First-principles data

Calculations on HgCd3S3Se (P3m1, trigonal) with GGA-PBE (remark: doubtful: the gap is so narrow that the bands may be crossed or inverted) yield a calculated E_g of 0.09 eV. Calculations on Na6CS (P-6m2, hexagonal) with GGA-PBE yield a density of states within about 0.2 eV of the Fermi energy of 0.236 states/eV per atom.